{"compound": "σ-Ta2Al", "method": "r2SCAN+D4", "cell length a [Å]": 9.888, "unit-cell parameter c [Å]": 5.180, "measured": "a = 9.828, c = 5.232 Å (Nb2Al type)"}